Ta2CSb2 [R-3m] by r²SCAN+rVV10 → bandgap calculated with spin–orbit coupling (SOC) 0.00 eV
SrInSn4 [Immm] by r2SCAN → bandgap calculated with spin–orbit coupling (SOC) 0.00 eV
triclinic ordered AuIn₀.₈Al₀.₂ [P1, no. 1] by r2SCAN → bandgap calculated with spin–orbit coupling (SOC) 0.00 eV
monoclinic barium actinium neptunium nitride (Ba₂AcNpN₄) [P2/m, no. 10] by r2SCAN → bandgap calculated with spin–orbit coupling (SOC) 0.00 eV
monoclinic NiPd₄Pt intermetallic [C2/m, no. 12] by r2SCAN → bandgap calculated with spin–orbit coupling (SOC) 0.00 eV
orthorhombic thorium aluminum carbide (Th₂Al₂C₃) [Pnnm, no. 58] by r2SCAN → bandgap calculated with spin–orbit coupling (SOC) 0.00 eV
CuInCrTe3 [P21/m] by r²SCAN+rVV10 → bandgap calculated with spin–orbit coupling (SOC) 0.00 eV
monoclinic mercury indium selenide (Hg₂InSe) [C2/m, no. 12] by HSE06 → bandgap calculated with spin–orbit coupling (SOC) 0.00 eV
triclinic bismuth manganese iron oxide (Bi₅MnFe₄O₁₅) [P1, no. 1] by HSE06 → bandgap calculated with spin–orbit coupling (SOC) 2.68 eV
tetragonal RhPd₂Pt intermetallic [P4/mmm, no. 123] by r2SCAN → bandgap calculated with spin–orbit coupling (SOC) 0.00 eV
tetragonal copper scandium telluride (Cu₄ScTe₄) [I-42m, no. 121] by r2SCAN → bandgap calculated with spin–orbit coupling (SOC) 0.00 eV
orthorhombic ScRh₂Ir intermetallic [Cmmm, no. 65] by r2SCAN → bandgap calculated with spin–orbit coupling (SOC) 0.00 eV